DFT results

AlN(0001) with 75% F coverage relative to the top-layer Al sites, surface Al atom (bonded to 3 N, and to Cl of the adsorbate; 1.7 Å below the adsorbate-free surface's top heavy atom) beside intact adsorbed HCl, coverage 1.00 per nm² by PBEsol ΔSCF on r2SCAN+rVV10 geometries (remark: its lab check passed, but had no case like this; the slab has an unscreened polarization field; the slab's own field lowers the top's lines by roughly 0.55 eV against the substrate's; at best metastable, as a reacted form is lower; a bond of the surface opens) -> core-level Al 2p3/2 binding-energy shift (relative to the substrate's own line) 0.40 eV
hydroxylated α-Al2O3(0001), with 15.3 bridging OH per nm², Al atom (in C2H6AlO; bonded to O and C, and to 2 O of the surface) of the adsorbed product of the step O-AlMe2* + H2O2 → O-AlMe(OMe)* + H2O (earlier: AlMe3 monomer binds at O-H and loses Me as CH4), coverage 0.73 per nm² by PBEsol ΔSCF on r2SCAN+rVV10 geometries (remark: its lab check passed, but had no case like this; the product may have lower forms) -> core-level Al 2p3/2 binding-energy shift (relative to the substrate's own line) 0.09 eV
bare Cu(110), Al atom (in C2H6Al; bonded to 2 C, and to 5 Cu of the surface) of the adsorbed product of the step AlMe3 → AlMe2* + Me*, coverage 0.93 per nm² by r2SCAN ΔSCF on r2SCAN+rVV10 geometries (remark: not checked against measurements; the product may have lower forms) -> core-level Al 2p3/2 binding-energy shift (relative to Al bonded to 3 C in gaseous AlMe3, after adding the adsorbate-free surface's work function) -2.26 eV, initial-state part of the Al 2p3/2 shift (relative to Al bonded to 3 C in gaseous AlMe3, after adding the adsorbate-free surface's work function) 1.10 eV, final-state (screening) part of the Al 2p3/2 shift (relative to Al bonded to 3 C in gaseous AlMe3, after adding the adsorbate-free surface's work function) -3.36 eV